At the DFT (PBEsol) level, Ba2CuAgN [P4/mmm] shows an average volume per atom of 23.8 Å3/atom.

According to DFT-LDA, calcium zirconate [No. 221] (at the lattice parameters of CaGeO3) has a lowest q = 0 optical phonon frequency ν_opt (minus sign if imaginary) of -400.8 cm⁻¹.

At the DFT (PBEsol) level, MgCu2GeTe4 [No. 121] (6 GPa) (remark: without LO-TO splitting) shows a highest phonon wavenumber at q = 0 (without LO–TO splitting) of 298 cm⁻¹.

At the DFT (PBEsol) level, AcScTeO6 [No. 149] shows a ΔHf of -2.61 eV per atom.